- metal-ferroelectric-metal stack of (111)-oriented Pca2_1 Hf₀.₅Zr₀.₅O₂ and Rh(111) electrodes at zero bias, 6 cation planes thick, ordered alloy, fcc Rh strained to fit the film, abrupt single-domain model, polarization counted from cubic fluorite, polarized from bottom to top, with one O vacancy just above cation plane 4 from the bottom (by its place in the cubic fluorite), on a site that is fourfold in the bulk, one per 45 Å², neutral cell: r²SCAN+rVV10 (remark: not checked against measurements) formation energy of a vacancy with respect to O₂ at 0 K, without correction 6.48 eV, Bader electron transfer from the defect to the bottom electrode atoms 0.05, ΔNe (Bader, defect to top electrode's own atoms) 0.12
- wurtzite-phase AlN(0001) film with top and bottom CoAl(110) electrodes shorted together, 8 cation planes thick, CsCl-type CoAl strained to fit the film, abrupt single-domain model, polarized from bottom to top, with one N vacancy in the outermost layer at the bottom interface, one per 42 Å², neutral cell: PBEsol on r²SCAN+rVV10 geometries (remark: not checked against measurements) formation energy of a vacancy with respect to N₂ at 0 K, without correction 2.71 eV
- polar Pca2_1 HfO₂(111) slab between the (0001) faces of two ruthenium electrodes shorted together, 6 cation planes thick, hcp Ru strained to fit the film, abrupt single-domain model, polarization counted from cubic fluorite, polarized from bottom to top, with one O vacancy just above cation plane 1 from the bottom (by its place in the cubic fluorite), on a site that is threefold in the bulk, one per 45 Å², neutral cell: PBEsol on r²SCAN+rVV10 geometries (remark: not checked against measurements; the vacancy moved to another sort of site, and these values are for that one) formation energy of a vacancy with respect to O₂ at 0 K, without correction 3.53 eV
- wurtzite-phase AlN(0001) film with top and bottom IrAl(110) electrodes shorted together, 8 cation planes thick, CsCl-type IrAl strained to fit the film, abrupt single-domain model, polarized from bottom to top, with one N vacancy in the outermost layer at the top interface, one per 83 Å², neutral cell: LDA on r²SCAN+rVV10 geometries (remark: not checked against measurements; the electrode is strained by up to 5.8%) formation energy of a vacancy with respect to N₂ at 0 K, without correction 3.36 eV